In experiments on GaSb (F-43m), the band gap is 0.75 eV (zincblende, 300 K). At the B3PW91 level, zinc-blende GaSb shows a theoretical direct gap Eg,dir of 0.623 eV.

According to HSE06@PBE, BeBrCl (Pbam, no. 55) (under uniaxial strain of -3% in the [001] direction, other dimensions fixed) has a theoretical direct gap Eg,dir of 7.082 eV.